DFT results

O3Sr2Zn [#15], (001) face, 17.7 Å thick by DFT (PBEsol) => surface energy 1.02 J/m²
Ca2AuGa [Fm-3m], (110) surface, 10.2 Å film by rMS-RPBEl (remark: doubtful: it includes the strain energy of another functional's geometry) => surface energy 0.61 J/m²
yttrium disulfide [#12], (010) face, 8.5 Å thick by DFT (r2SCAN) => surface energy 0.76 J/m²
BaCrCuTe3 [#11], (010) face, 6.3 Å thick by optB88-vdW (remark: doubtful: it includes the strain energy of another functional's geometry) => surface energy 0.66 J/m²
Ag2In2MgSr [#164], (11-20) face, 9.4 Å thick by DFT (r2SCAN) => surface energy 0.78 J/m²
Fe2Ir [#63], (010) face, 13.2 Å thick by hybrid DFT (HSE06) (remark: not the ground state; doubtful: it includes the strain energy of another functional's geometry) => surface energy 1.22 J/m²
Nb6Mo5Ru [Immm], (001) surface, 6.8 Å film by hybrid DFT (HSE06) (remark: doubtful: it includes the strain energy of another functional's geometry) => surface energy 3.18 J/m²
Ag2In5Sn [#8], (010) face, 4.8 Å thick by DFT (PBEsol) => surface energy 0.58 J/m²
SeSnTe [#12], (110) face, 7.6 Å thick by DFT (LDA) (remark: doubtful: it includes the strain energy of another functional's geometry) => surface energy 0.42 J/m²
Co4Ni2Ru [#107], (100) face, 3.8 Å thick by DFT (PBEsol) => surface energy 2.87 J/m²
tricopper germanide [#194], (10-10) face, 13.6 Å thick by hybrid DFT (HSE06) (remark: doubtful: it includes the strain energy of another functional's geometry) => surface energy 1.08 J/m²
CaNiSb2 [#129], (100) face, 4.3 Å thick by DFT (LDA) (remark: doubtful: it includes the strain energy of another functional's geometry) => surface energy 0.74 J/m²
tungsten diarsenide [#12], (010) face, 4.9 Å thick by PET-MAD-S 1.6 (machine-learned potential) => surface energy 1.56 J/m²
PbFCl-type BaFI, (100) face, 11.5 Å thick by DFT (r2SCAN) (remark: doubtful: it includes the strain energy of another functional's geometry) => surface energy 0.38 J/m²
Al2InNP2 [#44], (100) face, 3.8 Å thick by hybrid DFT (HSE06) => surface energy 0.69 J/m²
AlGeO3 [#162], (10-10) face, 4.2 Å thick by DFT (r2SCAN) => surface energy 1.49 J/m²
RuIr2Cu2Al4 [I-4m2], (100) surface, 4.0 Å film by DFT (PBEsol) => surface energy 1.17 J/m²
Th2Al2C3 [Pnnm], (010) surface, 17.3 Å film by DFT (r2SCAN) => surface energy 2.13 J/m²
VMoMnFeAl [R3m], (11-20) surface, 8.1 Å film by DFT (PBEsol) => surface energy 2.89 J/m²
NiSeS [P213], (001) surface, 5.7 Å film by MACE-MPA-0 (machine-learned potential) => surface energy 0.14 J/m²
Mg6SSe5 [#12], (010) face, 11.5 Å thick by hybrid DFT (HSE06) => surface energy 0.72 J/m²
CuNbTe2 [#11], (010) face, 7.5 Å thick by DFT (PBEsol) => surface energy 0.72 J/m²
NbO4V [#60], (010) face, 5.7 Å thick by DFT (PBEsol) => surface energy 1.05 J/m²
CoHfSi [#139], (100) face, 7.4 Å thick by r²SCAN+rVV10 => surface energy 2.87 J/m²